We ran DFT-PBEsol on KSrPdAg [Amm2] (remark: without LO-TO splitting) and found that its ω_max(Γ) is 151 cm-1. When D019 Co3W (-1% biaxial strain parallel to (0001)) is calculated with DFT (r2SCAN), the length of lattice vector a is 5.002 Å, the lattice parameter c is 4.133 Å, the ρ is 13.37 g cm⁻³, the mean nearest-neighbour (NN) spacing is 2.457 Å, the minimum first-shell distance around W is 2.501 Å and the longest W–X distance (X = first-shell neighbor) is 2.540 Å. In the lab, unstrained Co3W (Ni3Sn type (D0_19), P63/mmc) shows a = 5.13, c = 4.13 Å (X-ray diffraction). When Al3As3B5P5 [#156] is calculated with PET-OMAD-S (machine-learned potential), the volume per atom is 15.3 A^3/atom. We ran DFT-PBEsol on Cu2Pt3 [P-3m1] and found that its formation energy from the elements is 0.17 eV per atom. When MgGa3 [Pm-3m] is calculated with PET-OMAD-S (machine-learned potential) (remark: without LO-TO splitting), the ω_max(Γ) is 219 cm-1. We ran hybrid DFT (HSE06) on Cs4Cu4Te3Se [Cm] (-4.5% uniaxial strain along [100], other dimensions held) and found that its calculated min. direct gap is 2.524 eV. We ran LDA+SOC on Mg4STeSe2 [Amm2] and found that its B0 is 49 GPa. When GaLiNiSr [#160] is calculated with hybrid DFT (HSE06) (remark: without LO-TO splitting), the ω_max(Γ) is 404 cm-1.